According to ωB97M-V//r2SCAN+rVV10, HNMe2 adsorbed on hydroxylated monoclinic HfO2(001), with 7.6 bridging OH per nm² (coverage 0.95 per nm², intact) (remark: not checked against measurements) has an adsorption energy (negative if bound) of -1.23 eV.
At the HSE06 on r2SCAN geometries level, an In atom (bonded to 5 O; 3.47 Å from the defect) at interstitial H (charge -1; as a hydroxyl; nearest metals Zn at 2.7 Å, In at 2.7 Å, Ga at 3.0 Å, Ga at 3.1 Å and In at 3.2 Å) in amorphous InGaZnO4 of low density (5.24 g/cm³) (remark: such values missed their lab check, which had only other elements; a learned potential made the glass; metals trap two of the electrons, and in HSE06 such forms are almost never as stable as charge +1; includes a lasting rearrangement of the glass) shows a quadrupole coupling C_Q of ¹¹⁵In of 228 MHz.
At the r2SCAN+rVV10 level, a (100) superlattice of anatase TiO2 and SnO2 (1 and 1 cation planes in turn, stress-free, space group Pmma, the ideal anatase cell's axes) (remark: this method missed its lab check) shows a soft-mode frequency along a of 115 cm-1, a soft-mode frequency along b of 42 cm-1, a soft-mode frequency along c of 404 cm-1, a soft-mode share of the ionic permittivity along a of 0.70, a soft-mode share of the ionic permittivity along b of 0.46 and a soft-mode share of the ionic permittivity along c of 0.92.
At the r2SCAN with half a core hole level, an O atom (neighbours Zn at 1.95 Å (which has 4 O), In at 2.11 Å (5 O), In at 2.16 Å (6 O), In at 2.24 Å (6 O)) in a-In–Ga–Zn–O with cation ratio In:Ga:Zn = 2:2:1 (pristine structure from quench run 3, 1 eV line broadening, absolute energy scale set by the measured peak of ZnO) (remark: such values missed their lab check; a learned potential made the glass) shows an onset of the O K-edge absorption (where the cross-section reaches 0.25 Mb) of 531.70 eV, a centroid of the O K-edge absorption (over 528 to 548 eV) of 538.75 eV, a peak energy of the O K-edge absorption (1st of 4 peaks) of 533.5 eV, a peak energy of the O K-edge absorption (2nd of 4 peaks) of 535.2 eV, a peak energy of the O K-edge absorption (3rd of 4 peaks) of 538.5 eV and a peak energy of the O K-edge absorption (4th of 4 peaks) of 543.5 eV.
At the r2SCAN+rVV10//rev-vdW-DF2 level, solid Hf(C5H5)2(CH3Se)2 (CH3Se has SMILES C[Se-]) (molecular crystal, P41212, Z = 4 (primitive cell)) (remark: the same calculation in rev-vdW-DF2 missed its lab check on differences between like compounds) shows a static sublimation energy (no vibrations) of 128.7 kJ/mol and a sublimation enthalpy at 298 K of 124.3 kJ/mol.
At the r2SCAN+rVV10 level, O-site F in free-standing SnO single layer shows a most stable charge with Fermi level in mid gap of 1 e.
According to r2SCAN+rVV10, tetrakis(dimethylamido)hafnium adsorbed on a full inhibitor layer of acetylacetone (enol) (bound by Hacac + OH* → C5H7O2* + H2O; 4.1 per nm²), less one molecule per cell, on amorphous MoO$_3$ surface bearing 4.1 OH groups per square nanometer, a model of the native oxide on Mo metal (1.46 nm² periodic slab model) (remark: not checked against measurements; includes a rearrangement of the surface; one patch of a glass that a learned potential made; the inhibitor has turned some surface atoms into loose molecules, and may etch) has a molecular adsorption energy (negative if bound) of -1.29 eV.
According to r2SCAN-D4//ωB97X-D3(BJ), gaseous WS3 (name: tungsten trisulfide) (remark: not checked against measurements) has a vertical ionization energy of 8.76 eV, an adiabatic ionization energy of 8.63 eV, a vertical electron affinity of 3.31 eV and an adiabatic electron affinity of 3.66 eV.
At the r²SCAN level, a Zn atom (bonded to 4 O; 2.45 Å from the defect) at interstitial H (charge -1; as a hydroxyl; nearest metals Zn at 2.4 Å, Zn at 2.5 Å, In at 2.5 Å, In at 2.9 Å and In at 3.3 Å) in a-In–Ga–Zn–O with cation ratio In:Ga:Zn = 5:1:3 (remark: such values missed their lab check; a learned potential made the glass; it may ionize in a larger cell; metals trap two of the electrons, and in HSE06 such forms are almost never as stable as charge +1; includes a lasting rearrangement of the glass) shows a quadrupole coupling C_Q of ⁶⁷Zn of 18.1 MHz and a field-gradient asymmetry η of 0.21.
According to r2SCAN on r2SCAN+rVV10 geometries, the reaction Si-CH3 + H2 → Si-H + CH4 of one molecule with one Si-CH3 bond in organosilicate glass (SiCOH) with two methyl groups to three Si (modelled as Si27C18O45H54) (at one 1.83 Å bond picked as typical, with the attacked Si bonded to 3 O and 1 C, and the leaving C to 3 H and 1 Si at angles of 109°, 110° and 113° to the bond) (remark: barely checked against measurements; the glass is a bond-switching model; other bonds change too; probably about 0.2 eV too low, to judge by coupled cluster on molecules) has a transition-state energy (relative to the free gas and the empty glass) of 3.07 eV and an activation barrier (from the molecule's lowest state beside the bond) of 3.10 eV.
At the optB88-vdW//rev-vdW-DF2 level, a (310) slab of CuAl (C2/m) (outer planes as cut: Al/Al/Al/Cu at depths of 0.0/0.1/0.2/0.5 Å, axes: 12.1 × 4.1 × 6.9 Å) (remark: not checked against measurements) shows a surface energy (at mid-range chemical potentials) of 1.4 J/m².
At the ωB97M-V/SMD//B3LYP-D4 level, the splitting of the Si–Si bond of the SiGe model cluster Si(GeH$_3$)(SiH$_3$)(OH)-SiH$_3$ in water with HF$_2$⁻ as the etching species (plus 3 explicit H2O, etchant conc. 1 M, proceeding associatively) (remark: this method missed its lab check) shows a Gibbs energy of the reactant complex relative to the separated reactants (25 °C) of 20.0 kJ/mol, a Gibbs energy of the first transition state relative to the separated reactants (Si-F forms and 2 H transfers, 25 °C) of 51.7 kJ/mol, a Gibbs energy of the first intermediate relative to the separated reactants (adduct, 25 °C) of 37.2 kJ/mol, a Gibbs energy of the second intermediate relative to the separated reactants (with the bond broken and a new group on the center, 25 °C) of 60.6 kJ/mol, a Gibbs energy of the third transition state relative to the separated reactants (2 H transfers, 25 °C) of 68.1 kJ/mol and a Gibbs energy of the product complex relative to the separated reactants (25 °C) of -96.8 kJ/mol.
At the rev-vdW-DF2 level, CO adsorbed on Al-terminated Al3Ta(110) (remark: this method missed its lab check on binding energies) shows a harmonic free energy of adsorption at 10 Pa (200 °C) of 0.20 eV, a harmonic free energy of adsorption at 10 Pa (300 °C) of 0.43 eV and a harmonic free energy of adsorption at 10 Pa (400 °C) of 0.66 eV.
At the r²SCAN level, Au$_\text{In}$ in zinc-blende InP (total magnetic moment 1 μB for q = -1 and 0 μB for q = -2) (remark: such barriers missed their lab check, and real ones can be far lower) shows a classical capture barrier from the configuration-coordinate curves (electron capture at charge -1) of 0.10 eV, a Marcus capture barrier (electron capture at charge -1) of 0.11 eV and a Marcus capture barrier (hole capture at charge -2) of 0.69 eV.
At the optB88-vdW//rev-vdW-DF2 level, SiH$_3$F* → SiH$_3$* + F* on Ru(0001) (remark: the same calculation in rev-vdW-DF2 missed its lab check; it probably has a faster way to split; only an estimate, as no saddle converged; a reactant or product has no intact minimum) shows an energy of the transition state relative to the gas-phase reactant of -1.20 eV.
At the PBE0-D3(BJ) on r2SCAN+rVV10 geometries level, one triplet O2 molecule in amorphous SiOCN containing 11 atomic percent hydrogen (modeled as Si$_{40}$O$_{40}$N$_{18}$C$_{10}$H$_{14}$) (most favorable site in one cell, center to nearest glass atom 2.77 Å before insertion, shortest contact after insertion 2.52 Å for O–H) (remark: not checked against measurements; the glass is a bond-switching model; the search can miss sites where the gas takes an electron or reacts) shows a solution energy (from the free gas, negative if bound) of -0.23 eV.
According to LAK + Boltzmann transport with a constant mean free path, La$_2$IrIn$_8$ (P4/mmm) (crystal structure from r2SCAN) (remark: the same calculation in r2SCAN missed its lab check; so anisotropic that a polycrystal's value can lie far from the mean) has an apparent carrier density from the size of the mean Hall coefficient at 295 K of 1.44 ×10²² cm⁻³ and a Hall mobility at 295 K per nm of mean free path of 2.40 cm²/(V s).
According to ωB97M-V//ωB97X-D3(BJ), the gas-phase dissociation GeCl3(OtBu)⁻ → GeCl2(OtBu) + Cl⁻ (remark: not checked against measurements) has a dissociation energy at 0 K of 1.85 eV.
According to transition-state theory on r2SCAN+rVV10, the reaction SiH2Cl2(g) → SiH2Cl* + Cl* (dissociative adsorption; SiH2Cl goes to the Ge atom and Cl to the Sn atom) at the two atoms of one dimer (bare Ge and bare Sn) on 2×1-reconstructed Ge(001), otherwise H-terminated (2.56 nm² simulation cell) (remark: this method missed its lab check on barriers; a barrierless path may exist) has a log10 of the rate of crossing the barrier in s⁻¹ (from the gas at 1 Torr, per free site, 300 °C) of -0.2, a log10 of the rate of crossing the barrier in s⁻¹ (from the gas at 1 Torr, per free site, 400 °C) of 0.0, a log10 of the rate of crossing the barrier in s⁻¹ (from the gas at 1 Torr, per free site, 500 °C) of 0.2, a log10 of the rate constant of crossing the barrier in s⁻¹ (from the adsorbed state, 300 °C) of 7.4, a log10 of the rate constant of crossing the barrier in s⁻¹ (from the adsorbed state, 400 °C) of 8.1 and a log10 of the rate constant of crossing the barrier in s⁻¹ (from the adsorbed state, 500 °C) of 8.6.
At the r²SCAN level, an In atom (neighbours O at 2.11, 2.13, 2.13, 2.20 and 2.27 Å; nearest metal In at 3.19 Å; 2.39 Å from the defect) at an O vacancy (charge +2; the missing O was bonded to 4 In; nearest metals In at 2.2 Å, In at 2.4 Å, In at 2.4 Å, In at 2.7 Å and In at 4.0 Å) in non-crystalline In$_2$O$_3$ (remark: such values missed their lab check, which had only other elements; a learned potential made the glass) shows a quadrupole coupling C_Q of ¹¹⁵In of -218 MHz and a field-gradient asymmetry η of 0.48.
According to harmonic transition-state theory on optB88-vdW//rev-vdW-DF2, the reaction Si2H6* → SiH3SiH2* + H* on Rh(111) precovered with 4.0 Cl per nm² (1.01 nm² cell) (remark: the same calculation in rev-vdW-DF2 missed its lab check on clean surfaces' barriers; any barrier to entering the layer is left out; the saddle is mainly another motion than the bond's breaking) has a log10 of the reaction probability per collision from the gas (300 °C, if the layer doesn't block it) of 0.0.
According to r2SCAN+rVV10, a single Cu adatom on Si(100)-(2×1), with one OH and one H on each dimer, and every OH on the same side of the row (no chemical reaction with the support) (remark: this method missed its lab check; an atom lies within the surface) has a binding energy against the free atom (positive if bound) of 2.33 eV.
According to r2SCAN-D4//ωB97X-D3(BJ), the F⁺ + Al + 2e⁻ channel in the electron ionization of gas-phase AlF (remark: not checked against measurements) has a thermochemical threshold energy at 0 K of 24.35 eV.
At the r2SCAN+rVV10 level, the reaction Ru(tmm)(CO)3 → C7H5O3Ru* + H* (by C-H scission; Ru(tmm)(CO)3 = tricarbonyl(trimethylenemethane)ruthenium) on a-WO$_3$ with 4.1 OH/nm² (W native oxide model) (1.46 nm² periodic slab model) (remark: one patch of a glass that a learned potential made) shows a H-O distance at the transition state (a bond that the reaction forms) of 1.30 Å, a C-W distance at the transition state (a bond that the reaction forms) of 2.20 Å, a C-H distance at the transition state (a bond that the reaction breaks) of 1.35 Å and a lower bound on the transition state's imaginary frequency of 1164 cm-1.